gaseous SnH, name: tin monohydride by CCSD(T)//ωB97X-D3(BJ) (remark: not checked against measurements) → IE_v 7.30 eV, adiabatic IE 7.30 eV, vertical electron affinity (VEA) 1.15 eV, adiabatic electron affinity (AEA) 1.17 eV, vertical electron detachment energy of the anion 1.16 eV
gaseous ZrCp(OH)2, name: (cyclopentadienyl)dihydroxozirconium by B2GP-PLYP-D3(BJ)//ωB97X-D3(BJ) (remark: not checked against measurements) → IE_v 5.96 eV, adiabatic IE 5.91 eV
gaseous iPrOH, name: isopropanol by PBE0-D3(BJ)//ωB97X-D3(BJ) → IE_v 10.20 eV, adiabatic IE 9.70 eV
gaseous AsOI2, name: diiodooxoarsenic by CCSD(T)//ωB97X-D3(BJ) (remark: not checked against measurements) → IE_v 8.96 eV, adiabatic ionisation potential (AIP) for forming the rearranged cation 8.09 eV, adiabatic electron affinity (AEA) 4.12 eV